We ran r²SCAN on Co2Pd2Pt3 [#12] and found that its calculated band gap is 0.00 eV.
We ran r²SCAN on TlSmW2O8 [#15] (remark: 4f levels left out) and found that its calculated band gap is 3.71 eV.
When Li2MnV(PO4)2(OH)2 [P-1] is calculated with HSE, the calculated band gap is 2.74 eV.
When Sc2Cu3Ga [#166] is calculated with r²SCAN, the calculated band gap is 0.00 eV.
When NaPtRhO4 [Imma] is calculated with r²SCAN, the calculated band gap is 1.46 eV.
We ran HSE on SrAgPaS4 [#74] and found that its calculated band gap is 1.87 eV.
We ran r²SCAN on BiZnO3 [#2] and found that its calculated band gap is 1.27 eV.
When Tl2U3MoO12 [#12] is calculated with HSE, the calculated band gap is 1.14 eV.
When CsBaCrH6 [#156] is calculated with HSE, the calculated band gap is 4.21 eV.
We ran HSE on Rb2KAs2Cl9 [#150] and found that its calculated band gap is 3.12 eV.
We ran GW (G₀W₀@r²SCAN) on Mg3WO6 [R-3] and found that its calculated band gap is 5.63 eV.
We ran HSE on PbCoHBP2O9 [#2] and found that its calculated band gap is 4.96 eV.